Compound & Space group & experimental value & Method & Result \\
\hline
Tm₂ReC₂ & No. 62 & - & DFT (r2SCAN) & plasma frequency 2.71 eV; Fermi-surface rms average of v_F 3.51 ×10⁵ m/s; ρλ 25.9 ×10⁻¹⁶ Ω m²; ħω_p,min 2.35 eV; ω_p,max 2.87 eV; figure of merit ρλ along the optimal transport axis 22.4 ×10⁻¹⁶ Ω m² \\
La₂PtAl₆ & No. 164 & - & DFT (r2SCAN) & plasma frequency 3.62 eV; Fermi-surface rms average of v_F 4.37 ×10⁵ m/s; ρλ 17.6 ×10⁻¹⁶ Ω m²; ħω_p,min 3.14 eV; ω_p,max 3.84 eV; figure of merit ρλ along the optimal transport axis 16.5 ×10⁻¹⁶ Ω m² \\
BaLa2Te3 & P-3m1 & - & r2SCAN+rVV10 & plasma frequency 2.75 eV; Fermi-surface rms average of v_F 4.66 ×10⁵ m/s; ρλ 32.3 ×10⁻¹⁶ Ω m²; ħω_p,min 2.02 eV; ω_p,max 3.05 eV; figure of merit ρλ along the optimal transport axis 26.3 ×10⁻¹⁶ Ω m² \\
Ti₃Pt₂Ga & No. 123 & - & DFT (r2SCAN) & plasma frequency 3.55 eV; Fermi-surface rms average of v_F 3.69 ×10⁵ m/s; ρλ 15.1 ×10⁻¹⁶ Ω m²; ħω_p,min 2.54 eV; ω_p,max 3.96 eV; figure of merit ρλ along the optimal transport axis 12.4 ×10⁻¹⁶ Ω m² \\
Ti₂F₁₃ & No. 2 & - & r2SCAN+rVV10 & plasma frequency 0.24 eV; Fermi-surface rms average of v_F 0.25 ×10⁵ m/s; ρλ 232 ×10⁻¹⁶ Ω m²; ħω_p,min 0.09 eV; ω_p,max 0.33 eV; figure of merit ρλ along the optimal transport axis 133 ×10⁻¹⁶ Ω m² \\
Nb₃Al₂C & No. 213 & - & DFT (r2SCAN) & plasma frequency 2.11 eV; Fermi-surface rms average of v_F 2.98 ×10⁵ m/s; ρλ 34.8 ×10⁻¹⁶ Ω m² \\
HfZnAl & No. 187 & - & DFT (r2SCAN) & plasma frequency 4.31 eV; Fermi-surface rms average of v_F 6.31 ×10⁵ m/s; ρλ 17.2 ×10⁻¹⁶ Ω m²; ħω_p,min 3.23 eV; ω_p,max 5.91 eV; figure of merit ρλ along the optimal transport axis 9.68 ×10⁻¹⁶ Ω m² \\
MnFe & No. 59 & - & DFT (r2SCAN) & plasma frequency 3.70 eV; Fermi-surface rms average of v_F 4.03 ×10⁵ m/s; ρλ 15.0 ×10⁻¹⁶ Ω m²; ħω_p,min 1.74 eV; ω_p,max 4.79 eV; figure of merit ρλ along the optimal transport axis 8.44 ×10⁻¹⁶ Ω m² \\
Ti₄Ru₃Ga & No. 123 & - & DFT (r2SCAN) & plasma frequency 2.78 eV; Fermi-surface rms average of v_F 2.98 ×10⁵ m/s; ρλ 20.7 ×10⁻¹⁶ Ω m²; ħω_p,min 2.24 eV; ω_p,max 3.02 eV; figure of merit ρλ along the optimal transport axis 17.8 ×10⁻¹⁶ Ω m² \\
ordered Sr₀.₅Ca₀.₅CuSi & No. 164 & - & DFT (r2SCAN) & plasma frequency 5.04 eV; Fermi-surface rms average of v_F 5.30 ×10⁵ m/s; ρλ 13.5 ×10⁻¹⁶ Ω m²; ħω_p,min 1.16 eV; ω_p,max 6.11 eV; figure of merit ρλ along the optimal transport axis 9.58 ×10⁻¹⁶ Ω m² \\
Pd₈Zn₃As₂ & No. 65 & - & DFT (r2SCAN) & plasma frequency 3.71 eV; Fermi-surface rms average of v_F 5.78 ×10⁵ m/s; ρλ 22.2 ×10⁻¹⁶ Ω m²; ħω_p,min 3.28 eV; ω_p,max 4.14 eV; figure of merit ρλ along the optimal transport axis 19.2 ×10⁻¹⁶ Ω m² \\
Ca4PdSn & C2/c & - & DFT (r2SCAN) & plasma frequency 1.97 eV; Fermi-surface rms average of v_F 2.96 ×10⁵ m/s; ρλ 40.3 ×10⁻¹⁶ Ω m²; ħω_p,min 1.70 eV; ω_p,max 2.19 eV; figure of merit ρλ along the optimal transport axis 34.2 ×10⁻¹⁶ Ω m² \\
TaMnAl₂ & No. 99 & - & DFT (r2SCAN) & plasma frequency 3.04 eV; Fermi-surface rms average of v_F 3.34 ×10⁵ m/s; ρλ 18.9 ×10⁻¹⁶ Ω m²; ħω_p,min 2.44 eV; ω_p,max 3.30 eV; figure of merit ρλ along the optimal transport axis 16.7 ×10⁻¹⁶ Ω m² \\
CoSn₂ & No. 225 & - & DFT (r2SCAN) & plasma frequency 5.38 eV; Fermi-surface rms average of v_F 6.07 ×10⁵ m/s; ρλ 10.8 ×10⁻¹⁶ Ω m² \\
Ti₆Ge₂Sb & No. 189 & - & DFT (r2SCAN) & plasma frequency 2.08 eV; Fermi-surface rms average of v_F 2.56 ×10⁵ m/s; ρλ 31.1 ×10⁻¹⁶ Ω m²; ħω_p,min 1.46 eV; ω_p,max 2.94 eV; figure of merit ρλ along the optimal transport axis 15.8 ×10⁻¹⁶ Ω m² \\
Mg3Rh2Ag & Cmmm & - & DFT (r2SCAN) & plasma frequency 4.87 eV; Fermi-surface rms average of v_F 8.51 ×10⁵ m/s; ρλ 18.9 ×10⁻¹⁶ Ω m²; ħω_p,min 4.14 eV; ω_p,max 5.32 eV; figure of merit ρλ along the optimal transport axis 17.0 ×10⁻¹⁶ Ω m² \\
Sr3Mg2Sb4 & C2/m & - & r2SCAN+rVV10 & plasma frequency 1.05 eV; Fermi-surface rms average of v_F 3.51 ×10⁵ m/s; ρλ 171 ×10⁻¹⁶ Ω m²; ħω_p,min 0.39 eV; ω_p,max 1.39 eV; figure of merit ρλ along the optimal transport axis 103 ×10⁻¹⁶ Ω m² \\
LaY₂S₄ & No. 63 & - & DFT (r2SCAN) & plasma frequency 2.40 eV; Fermi-surface rms average of v_F 4.86 ×10⁵ m/s; ρλ 44.9 ×10⁻¹⁶ Ω m²; ħω_p,min 1.39 eV; ω_p,max 3.46 eV; figure of merit ρλ along the optimal transport axis 23.0 ×10⁻¹⁶ Ω m² \\
BaAu₁₂ & No. 139 & - & DFT (r2SCAN) & plasma frequency 4.78 eV; Fermi-surface rms average of v_F 8.55 ×10⁵ m/s; ρλ 19.6 ×10⁻¹⁶ Ω m²; ħω_p,min 4.47 eV; ω_p,max 4.93 eV; figure of merit ρλ along the optimal transport axis 19.2 ×10⁻¹⁶ Ω m² \\
Y₂Rh₃PdGe₄ & No. 115 & - & DFT (r2SCAN) & plasma frequency 4.04 eV; Fermi-surface rms average of v_F 4.91 ×10⁵ m/s; ρλ 15.7 ×10⁻¹⁶ Ω m²; ħω_p,min 2.50 eV; ω_p,max 4.62 eV; figure of merit ρλ along the optimal transport axis 12.0 ×10⁻¹⁶ Ω m² \\
Ti₄WIr₃ & No. 123 & - & DFT (r2SCAN) & plasma frequency 4.11 eV; Fermi-surface rms average of v_F 3.50 ×10⁵ m/s; ρλ 10.8 ×10⁻¹⁶ Ω m²; ħω_p,min 2.16 eV; ω_p,max 4.79 eV; figure of merit ρλ along the optimal transport axis 8.03 ×10⁻¹⁶ Ω m² \\
SrNi₆Ga₁₂ & No. 166 & - & DFT (r2SCAN) & plasma frequency 2.07 eV; Fermi-surface rms average of v_F 3.22 ×10⁵ m/s; ρλ 40.6 ×10⁻¹⁶ Ω m²; ħω_p,min 2.02 eV; ω_p,max 2.15 eV; figure of merit ρλ along the optimal transport axis 37.9 ×10⁻¹⁶ Ω m² \\
SrPdAgSn₂ & No. 119 & - & DFT (r2SCAN) & plasma frequency 5.32 eV; Fermi-surface rms average of v_F 7.67 ×10⁵ m/s; ρλ 14.3 ×10⁻¹⁶ Ω m²; ħω_p,min 5.00 eV; ω_p,max 5.91 eV; figure of merit ρλ along the optimal transport axis 12.9 ×10⁻¹⁶ Ω m² \\
fcc Fe & No. 225 & Fe (Im-3m): plasma energy 3.94 eV (from infrared Drude fit, optical) & DFT (r2SCAN) & plasma frequency 7.41 eV; Fermi-surface rms average of v_F 5.81 ×10⁵ m/s; ρλ 6.40 ×10⁻¹⁶ Ω m²; spin polarization of the current 42 % \\